DFT-r2SCAN predicts that AgZnGaSe3 (space group Cm) (uniaxially strained by +1.5% along [010], zero transverse strain) has a strain energy Es of 1.544 meV atom⁻¹ and a uniaxial stress (tension positive) of 1.336 GPa.
MACE-MPA-0 (machine-learned potential) predicts that IrCo3 (space group Imm2) (+1.6% (001) biaxial strain) has a strain energy Es of 8.189 meV atom⁻¹ and a ⟨σ∥⟩ (tension positive) of 6.602 GPa.
DFT-r2SCAN predicts that SnGe2C3Si2 (space group P1) (+1.2% (001) biaxial strain) has a strain energy Es of 3.261 meV atom⁻¹ and a ⟨σ∥⟩ (tension positive) of 3.080 GPa.
EAM (force field) gives MgFePd6 (space group P4/mmm) (+2% (001) biaxial strain) a strain energy Es of 3.657 meV atom⁻¹ and a ⟨σ∥⟩ (tension positive) of 1.769 GPa.
DFT-r2SCAN predicts that Ag2Te2Se (space group C2/m) (-3% biaxial strain in the (001) plane) (remark: doubtful) has a strain energy Es of 7.352 meV atom⁻¹.
DFT-PBEsol gives LiIn5S4Se4 (space group P-42m) (-2% uniaxial strain parallel to [110]) a strain energy Es of 2.217 meV atom⁻¹ and a uniaxial stress (tension positive) of -1.271 GPa.
DFT-PBEsol gives LaY3Hf4O14 (space group R-3m) (-1.5% (0001) biaxial strain) (remark: doubtful: two programs disagree under PBEsol) a strain energy Es of 6.945 meV atom⁻¹.
PET-OMat-S (machine-learned potential) gives SrCoPdO6 (space group P-31m) (-2% uniaxial strain along [0001]) a strain energy Es of 1.315 meV atom⁻¹ and a uniaxial stress (tension positive) of -1.548 GPa.
MACE-MPA-0 (machine-learned potential) predicts that 87R-silicon carbide (space group R3m) (uniaxially strained by +1.5% along [1-100], zero transverse strain) has a strain energy Es of 3.324 meV atom⁻¹ and a uniaxial stress (tension positive) of 6.701 GPa.
r2SCAN+D3(BJ) predicts that PtSSe (space group P3m1) (-1% uniaxial strain along [11-20]) has a strain energy Es of 0.897 meV atom⁻¹ and a uniaxial stress (tension positive) of -1.440 GPa.
r2SCAN+D3(BJ) predicts that BiSnPS6 (space group R3) (-1.5% (0001) biaxial strain) has a strain energy Es of 4.059 meV atom⁻¹ and a ⟨σ∥⟩ (tension positive) of -1.960 GPa.
PET-OMat-S (machine-learned potential) predicts that BWO (space group Aea2) (-1.5% (001) biaxial strain) has a strain energy Es of 3.983 meV atom⁻¹ and a ⟨σ∥⟩ (tension positive) of -2.962 GPa.
DFT-r2SCAN gives Ir2Sn2SeS (space group Pc) (+2.4% (010) biaxial strain) a strain energy Es of 18.68 meV atom⁻¹ and a ⟨σ∥⟩ (tension positive) of 6.088 GPa.
r2SCAN+SOC gives CsBiSSe (space group R3m) (-1.6% (0001) biaxial strain) a strain energy Es of 3.387 meV atom⁻¹ and a ⟨σ∥⟩ (tension positive) of -1.058 GPa.
GFN1-xTB (tight binding) predicts that NiRu7 (space group P-6m2) (-1.5% (10-10) biaxial strain) has a strain energy Es of 6.600 meV atom⁻¹ and a ⟨σ∥⟩ (tension positive) of -5.846 GPa.
DFT-PBEsol gives AlAgF6 (space group R-3) (-2% uniaxial strain parallel to [0001]) a strain energy Es of 1.070 meV atom⁻¹ and a uniaxial stress (tension positive) of -1.187 GPa.
MACE-MPA-0 (machine-learned potential) gives Sc2Ti2Ni7Pd5 (space group I-42m) (-1.5% (001) biaxial strain) a strain energy Es of 4.854 meV atom⁻¹ and a ⟨σ∥⟩ (tension positive) of -3.844 GPa.
SevenNet-l3i5 (machine-learned potential) gives Fe7Pd9 (space group I4/mmm) (+0.5% (110) biaxial strain) (remark: not the ground state; doubtful: it relaxed to a cell whose proportions differ from the given one's by over 8%) a strain energy Es of 0.688 meV atom⁻¹ and a ⟨σ∥⟩ (tension positive) of 1.566 GPa.
SevenNet-l3i5 (machine-learned potential) gives ScInAlN3 (space group P3m1) (-2.4% uniaxial strain parallel to [0001]) a strain energy Es of 2.815 meV atom⁻¹ and a uniaxial stress (tension positive) of -2.607 GPa.
vdW-DF-cx predicts that Pt2In3 (space group P-3m1) (-3% uniaxial strain parallel to [0001]) (remark: doubtful) has a strain energy Es of 7.753 meV atom⁻¹.
PET-OMat-S (machine-learned potential) predicts that Ag6SeO6 (space group R-3) (+1% (11-20) biaxial strain) has a strain energy Es of 0.511 meV atom⁻¹ and a ⟨σ∥⟩ (tension positive) of 0.595 GPa.
r2SCAN+D3(BJ) predicts that Sb2InSn (space group P4/mmm) (-3% (001) biaxial strain) (remark: doubtful) has a strain energy Es of 27.76 meV atom⁻¹.
LAK gives Mg2SnSiN4 (space group I-42m) (+1% uniaxial strain parallel to [001]) a strain energy Es of 0.549 meV atom⁻¹ and a uniaxial stress (tension positive) of 1.706 GPa.
revTPSS predicts that InGaMgO4 (space group R3m) (-1.6% (0001) biaxial strain) has a strain energy Es of 5.379 meV atom⁻¹ and a ⟨σ∥⟩ (tension positive) of -4.604 GPa.
SevenNet-l3i5 (machine-learned potential) gives PbTiAs2O8 (space group C2/m) ((010) biaxial strain, ε∥ = +4.5%, ε⊥ = 0) a strain energy Es of 19.59 meV atom⁻¹ and a ⟨σ∥⟩ (tension positive) of 4.317 GPa.
SevenNet-0 (machine-learned potential) predicts that Y5Mo2O12 (space group C2/m) (-1.5% uniaxial strain parallel to [100]) has a strain energy Es of 1.801 meV atom⁻¹ and a uniaxial stress (tension positive) of -2.797 GPa.
PET-OMat-S (machine-learned potential) gives Heusler Ni2CuSn (+1.5% shear deformation between [110] and [001]) a strain energy Es of 0.798 meV atom⁻¹ and a σ_shear of 1.287 GPa.
DFT-r2SCAN gives orthorhombic tridymite (silicon dioxide) (space group C222_1) (+0.8% (010) biaxial strain) a strain energy Es of -0.025 meV atom⁻¹ and a ⟨σ∥⟩ (tension positive) of 0.301 GPa.
SevenNet-l3i5 (machine-learned potential) gives Dy2CuGa (space group P4/mmm) (-2.25% uniaxial strain along [001], other dimensions held) (remark: not the ground state) a strain energy Es of 3.361 meV atom⁻¹ and a uniaxial stress (tension positive) of -2.252 GPa.
DFT-PBEsol gives Sc5Co4Pd (space group P4/mmm) (-1% (001) biaxial strain) (remark: doubtful) a strain energy Es of 2.029 meV atom⁻¹.
rVV10 predicts that C8H20Cu2I2N4S4 (space group P-1) (+1.5% (010) biaxial strain) (remark: doubtful: the cell isn't fully relaxed) has a strain energy Es of 0.323 meV atom⁻¹ and a ⟨σ∥⟩ (tension positive) of 0.302 GPa.
DFT-r2SCAN predicts that B19 VPt (space group Pmma) (+3.6% uniaxial strain along [100], other dimensions held) (remark: doubtful) has a strain energy Es of 23.58 meV atom⁻¹.